First-principles data

ωB97X-D3(BJ) run on gaseous Hf(OMe)2, name: dimethoxohafnium finished: distance from the hafnium centre to a ligand oxygen atom = 1.906 Å, θ(O–Hf–O) = 147 deg
B2GP-PLYP-D3(BJ)//ωB97X-D3(BJ) run on gaseous Rh(dmae), name: (2-dimethylaminoethoxo)rhodium (remark: not checked against measurements; a ground state's spin is unsure) finished: adiabatic ionization energy = 6.17 eV, adiabatic electron affinity EA_ad = 0.46 eV, vertical detachment energy of the anion = 0.59 eV
LDA run on wurtzite-structure Al0.75Sc0.25N with 6.25% cation-site occupancy by zirconium and 2.08% charge-compensating metal-site vacancies, (0001) monodomain film, in-plane biaxial strain +3%, a single quasi-random Al32Sc12Zr3N48 configuration (remark: not checked against measurements) finished: stiffness coefficient C11 = 283 GPa, stiffness coefficient C12 = 148 GPa, stiffness coefficient C13 = 138 GPa, stiffness coefficient C33 = 122 GPa, stiffness coefficient C44 = 128 GPa
ωB97M-V/SMD//B3LYP-D4 run on the aqueous cleavage of the Ta-O bond of TaO(OH)2-OTaO(OH)2 (a cluster model of Ta2O5) by HF2⁻ with NH4⁺, 3 further explicit waters, etchant at 1 mol/L, its parts already together, a path on which the metal first binds the new group (remark: this method missed its lab check; rough, as its top isn't a saddle; the metal has fewer neighbors than in many solids, so may react far more easily than its film; the metal may hold too few waters; ωB97M-V's barriers on metals are below measured ones; forms with a further bridge, which can be much lower, were left out) finished: contribution of the gas-phase electronic energy to Δ‡G at T = 25 °C = 104.0 kJ/mol, implicit solvation term in ΔG‡ (25 °C) = -31.8 kJ/mol, ΔZPVE term in ΔG‡ (25 °C) = -0.6 kJ/mol, thermal enthalpy contribution to the Gibbs free energy of activation at 25 °C = 0.3 kJ/mol, entropic barrier −TΔS‡ at 25 °C = -2.7 kJ/mol
r²SCAN run on amorphous phase of In-Ga-Zn-O with 1:2:1 cation stoichiometry, In atom (with a share of the trapped electrons; neighbours O at 2.15, 2.15 and 2.15 Å; nearest metal Ga at 2.67 Å; 2.5 Å from the defect) at interstitial H (charge -1; as a hydroxyl; nearest metals Ga at 2.4 Å, In at 2.5 Å, Ga at 3.0 Å, In at 3.3 Å and Ga at 3.3 Å) (remark: such values missed their lab check, which had only other elements; a learned potential made the glass; metals trap two of the electrons, and in HSE06 such forms are almost never as stable as charge +1; includes a lasting rearrangement of the glass; the sign means little, as η is near 1) finished: QCC C_Q for In-115 = -362 MHz, quadrupole asymmetry parameter η = 0.94
HSE06 + Boltzmann transport with a constant mean free path run on LaPt2Ge2 (space group No. 129), r2SCAN-relaxed structure (remark: the same calculation in r2SCAN missed its lab check; so anisotropic that a polycrystal's value can lie far from the mean) finished: 295 K ordinary Hall coeff. (low field, B along a, − for electrons, + for holes) = 2.61 ×10⁻¹⁰ m³/C, ordinary weak-field Hall coefficient at 295 K with the field along the c axis (negative for electron-like carriers) = -1.14 ×10⁻¹⁰ m³/C, directional mean of the ordinary Hall coefficient for ω_cτ ≪ 1 at 295 K (R_H < 0 for electrons) = 1.36 ×10⁻¹⁰ m³/C
scalar-relativistic r2SCAN run on pair of neutral Ta and Au atoms in vacuum, lowest-energy electronic solution found finished: energy of the highest occupied orbital at an internuclear distance of 1 Å = -4.70 eV, energy of the highest occupied orbital at an internuclear distance of 1.1 Å = -4.89 eV, energy of the highest occupied orbital at an internuclear distance of 1.2 Å = -5.08 eV, energy of the highest occupied orbital at an internuclear distance of 1.3 Å = -4.16 eV, energy of the highest occupied orbital at an internuclear distance of 1.4 Å = -3.86 eV, energy of the highest occupied orbital at an internuclear distance of 1.5 Å = -3.60 eV
rev-vdW-DF2 run on surface reaction IrF5* → IrF4* + F* on the Si-terminated IrSi(011) surface (axes b < a < c) finished: breaking Ir-F bond distance at the TS = 2.60 Å, abs(ν_imag) at the TS, rigid slab = 124 cm⁻¹, net charge on the adsorbate at the saddle point (Bader partitioning) = -1.91 e, E_ZPE(TS) − E_ZPE(IS) = -0.02 eV
r2SCAN+rVV10 run on HfBr4 on p(2×1)-O/W(110), 0.5 ML O in threefold hollows, undissociated, 0.88 molecules/nm² (remark: partly dissociated, with a bond stretched by over 18%) finished: net QTAIM charge of the adsorbate = 0.12 e, ΔWF on adsorption = 0.05 eV
PBEsol (partly with r2SCAN force constants) + T-matrix and Boltzmann transport run on ZnO (zinc monoxide), Na_Zn, q = -1, n_def = 1 × 10²⁰ cm⁻³, no scattering by free carriers (remark: the same calculation in r2SCAN missed its lab check on dopants that give free carriers; the defect's scattering is probably a little low) finished: avg. phonon-defect scattering rate (ΔIFC only, f = 1.5 THz) = 2.2 ns⁻¹, avg. phonon-defect scattering rate (ΔIFC only, f = 2 THz) = 12 ns⁻¹, avg. phonon-defect scattering rate (ΔIFC only, f = 3 THz) = 30 ns⁻¹, avg. phonon-defect scattering rate (ΔIFC only, f = 4 THz) = 20 ns⁻¹
PBEsol + Boltzmann transport with a constant mean free path run on TiCu3 (space group No. 59), r2SCAN-optimized geometry with lattice parameters a < c < b (remark: not checked against measurements) finished: transverse ordinary magnetoresistance Δρ/ρ_0 (three-axis mean, B × mean free path = 100 T·nm) = 1.7 %, transverse ordinary magnetoresistance Δρ/ρ_0 (three-axis mean, B × mean free path = 1000 T·nm) = 32 %, longitudinal orbital magnetoresistance Δρ/ρ at Bℓ = 100 T nm, averaged over three axes = 1.1 %, longitudinal orbital magnetoresistance Δρ/ρ at Bℓ = 1000 T nm, averaged over three axes = 15 %
B2GP-PLYP-D3(BJ)//ωB97X-D3(BJ) run on the gas-phase ion-pair formation e⁻ + InOF → InO⁺ (as loosely held pieces) + F⁻ + e⁻ (remark: not checked against measurements) finished: thermochemical onset at 0 K = 9.51 eV
rev-vdW-DF2 run on SiCl2F2 adsorbed on Si-terminated PtSi(011) (axes b < a < c) (remark: this method missed its lab check on binding energies) finished: Gibbs adsorption energy within the harmonic approximation at 200 °C and 10 Pa = 0.88 eV, Gibbs adsorption energy within the harmonic approximation at 300 °C and 10 Pa = 1.11 eV, Gibbs adsorption energy within the harmonic approximation at 400 °C and 10 Pa = 1.34 eV
r2SCAN on HSE06 geometries run on AlN (aluminium nitride), O_i, charge -1, spin 1/2, about Cs symmetry, nucleus: Al with 5 N at 1.92 to 2.05 Å, 2.05 Å from the atom with the most spin (remark: this charge is never the stable one; the isotropic part lacks core polarization) finished: isotropic ²⁷Al HFCC = -14.0 MHz, ²⁷Al anisotropic hyperfine constant b (A∥ = a + 2b) = 4.84 MHz
r2SCAN ΔSCF run on amorphous phase of In-Ga-Zn-O with 1:1:2 cation stoichiometry, In atom (with a share of the trapped electrons; neighbours O at 2.11, 2.23, 2.24, 2.32 and 2.32 Å; nearest metal In at 2.86 Å; 3.62 Å from the defect) at an O vacancy holding one H (charge -1; as H on metal; the missing O was bonded to 1 In and 2 Zn; nearest metals Zn at 1.9 Å, Zn at 2.3 Å, Zn at 2.9 Å, In at 2.9 Å and Zn at 3.3 Å) (remark: not checked against measurements; a learned potential made the glass; it may ionize in a larger cell; metals trap two of the electrons, and in HSE06 such forms are almost never as stable as charge +1; includes a lasting rearrangement of the glass; without the cell's charged background, about 0.2 eV higher per unit of positive charge) finished: In 3d core-level binding energy shift relative to the In average in the defect-free film = -0.53 eV
HSE06 run on substitutional Ti at the Al site in an amorphous Al2O3 stack between Mo(110) electrodes with 6.2 extra O/nm², distance 2.3 Å to the electrode's outermost atomic plane, interface 1, bonds to 5 O, 8.9×10¹³ cm⁻² (remark: one site in one model; includes another atom's leaving its site; includes a wider rearrangement of the stack; a hybrid's energy for a metal is a doubtful reference; not checked against measurements) finished: formation energy at the electrode's Fermi level (against hcp Ti and fcc Al) = -0.35 eV